hexagonal Ag1 Al3 Cu2 Y3 (P-6); vdW-DF3-opt1; DOS near EF (about ±0.4 eV) 0.577 states/eV per atom
hexagonal As1 Ca1 Cu1 (P-6m2); LDA; DOS near EF (about ±0.4 eV) 0.239 states/eV per atom
orthorhombic Ga1 In2 La3 Rh2 (Amm2); vdW-DF3-opt1; DOS near EF (about ±0.4 eV) 0.741 states/eV per atom; formation energy referenced to the P-62m phases of La3Rh2In3 and La3Rh2Ga3 0.568 meV atom⁻¹
tetragonal Pd9 Ta1 Zn2 (P4/mmm); HSE06; DOS near EF (about ±0.4 eV) 0.490 states/eV per atom
B2 VRu, Mn on the vanadium site, Mn doping level: 25%; r2SCAN+rVV10 (remark: doubtful: the cells may be in different spin or electronic states, so their differences needn't come from the stated change); DOS near EF (about ±0.4 eV) 0.810 states/eV per atom
trigonal F6 K2 Ru1 (P-3m1); LDA; DOS near EF (about ±0.4 eV) 0.457 states/eV per atom; spin polarization around the Fermi energy -97.95 %; maximum spin magnetic moment on a single atom 1.434 μB
monoclinic C3 Ge1 Si5 Sn1 (Cm); r2SCAN; DOS near EF (about ±0.4 eV) 0.068 states/eV per atom
Pd4NiCu3 (P4/mmm), Li substituting for Cu (site 2 of 3), 1 in 12; r2SCAN; DOS near EF (about ±0.4 eV) 0.649 states/eV per atom; spin polarization around the Fermi energy -43.55 %; total spin moment per cell 6.37 μB; maximum spin magnetic moment on a single atom 1.117 μB